First-principles data

formula	space group	case	method	calculated minimum vertical band gap [eV]
YAl$_2$CNO	R$\bar{3}$m	-	LDA	1.034
CsRb$_2$NbSe$_3$Te	Cm	uniaxial [010] strain of +2%	LDA	1.740
Mg2Zn3Se4Te	R3m	-	PBEsol	0.506
Li$_2$Ba$_2$ZrS$_5$	C2/m	biaxial ε$_∥$ = +0.5%, (001) plane	HSE06	2.217
Cd3MgS2Se2	R3m	-	HSE06	1.900
ScAlO3	R32	-	HSE06	6.433
In$_6$GaP$_3$As$_4$	R3m	-	PBE0	1.276
titanium orthosilicate (TiSiO$_4$)	I$\bar{4}$	biaxial ε$_∥$ = +3%, (001) plane	QSGW	8.815